| compound | system | functional | displacement of Pt along the outward surface normal after 204.23 fs [Å] | displacement of Pt along the outward surface normal after 270.23 fs [Å] |
|---|---|---|---|---|
| pristine Pt(111) | recoil ejection of Pt from the surface, 7.781 eV of kinetic energy imparted along the outward normal to the outermost Pt, bound to the surface by 9 Pt–Pt bonds, 0.80 nm² supercell at 0 K, one MD run | r2SCAN molecular dynamics | 3.53 | 4.03 |